First-principles data

## HfCsCl14 (#1)
r2SCAN+rVV10 results
magnetisation: 0.024 T

## GdLiCs2Cl6 (#225)
r2SCAN+rVV10 results
magnetic moment: 0.70 μB/atom

## Mg2Ba (#227)
r²SCAN results
bulk modulus: 23 GPa

## antiperovskite InHo3N
r²SCAN results
elastic constant (C11): 202 GPa
elastic constant (C12): 45.6 GPa
elastic constant (C44): 70.9 GPa

## disodium tetraselenide (#122)
r2SCAN+rVV10 shifted to the HSE06 gap results
refractive index at long wavelengths: 2.52
electronic permittivity: 6.35
refractive index at 589 nm: 3.12
birefringence at long wavelengths: 0.338
birefringence at 589 nm: 0.687
onset of direct absorption at 1 per μm: 2.14 eV

## Mn3Co5O16 (#8)
r2SCAN+U results
magnetic moment: 0.00 μB/atom

## PdCuTlCl6 (#5)
r2SCAN+rVV10 results
electron mass (at 10° from [101]): 1.1 m_e
electron mass (along b): 4.2 m_e
electron mass (at 12° from [10−1]): 7.3 m_e

## Pd4SnGe (Pnma)
r²SCAN results
states at the Fermi level: 0.20 per eV per atom

## TaMo (P21/m)
r²SCAN results
unscreened plasma energy of free electrons: 6.21 eV
least unscreened plasma energy over polarisations: 5.56 eV
lowest plasmon: 14.93 eV
plasmonic quality −ε1/ε2 at 633 nm: 0.05
sunlight absorbed by an opaque piece: 36 %
daylight through a 10 nm film: 18 %

## MoAl2Ba3O8 (#164)
r2SCAN+U results
mean Bader basin volume (Ba): 22.8 Å³
mean Bader basin volume (Al): 3.5 Å³
mean Bader basin volume (Mo): 10.4 Å³
mean Bader basin volume (O): 15.0 Å³

## AgPtMg4La2 (#38)
r²SCAN results
remark: metallic, and in good metals electrons carry most of the heat
bulk over shear modulus: 2.10
longitudinal sound speed: 3.95 km/s
transverse sound speed: 2.13 km/s
mean sound speed: 2.38 km/s
Debye temperature: 244 K
minimum lattice thermal conductivity: 0.54 W/(m K)

## GaZnTm (#194)
r²SCAN results
field gradient Vzz (Zn): 6.91 ×10²¹ V/m²
field gradient's asymmetry (Zn): 0.00
quadrupole coupling size (Zn): 20.4 MHz
highest NQR line (Zn): 6.12 MHz
field gradient Vzz (Ga): 4.52 ×10²¹ V/m²
field gradient's asymmetry (Ga): 0.00

## YPt2CuAl (I-4m2)
r²SCAN results
bulk modulus: 137 GPa

## UBe2Ba2O6 (#166)
r2SCAN+U results
quadrupole coupling size (Be): 1.56 MHz
highest NQR line (Be): 0.780 MHz
field gradient Vzz (O): 1.37 ×10²¹ V/m²
field gradient's asymmetry (O): 0.74
quadrupole coupling size (O): 0.846 MHz
highest NQR line (O): 0.234 MHz

## CoNiP2S6 (#5)
r2SCAN+rVV10 results
electron mass within layers: 29 m_e
electron density of states mass: 12 m_e
effective density of conduction states at 300 K: 1e+21 per cm³
distance to the next conduction band of its spin: 0.38 eV
hole mass: 2.8 m_e
hole mass within layers: 2.2 m_e

## Sc2TaRu5Si2 (P4/mbm)
r²SCAN results
permittivity at 633 nm (ε1): 20
permittivity at 633 nm (ε2): 18